crystal; case; theory; remark; shortest Co-Co distance in the cluster [Å]; closest contact with a surface O atom [Å]; q_B(cluster) [e]; sum of the Hirshfeld spin moments of the cluster atoms [μ_B]; energy to detach the cluster from the support with its shape held frozen (positive if bound) [eV]
a 3-atom Co cluster on α-cristobalite SiO2(101) with 4.9 single silanols per nm²; lowest heaped or upright form; r²SCAN+rVV10; may include a change of the surface itself; 2.18; 1.99; 0.13; 5.2; 1.31
Co_6 on O-terminated TiN(111) (O filling the next N layer's sites, H on 1/3 of the O); most stable horizontal arrangement; r²SCAN+rVV10; "an idealized termination; the flat form isn't level"; 2.23; 1.90; 1.08; 13.0; 4.47
Co_5/m-ZrO2(-111) (clean surface); most stable horizontal arrangement; r²SCAN+rVV10; the flat form isn't level; 2.24; 1.90; 0.51; 11.0; 6.32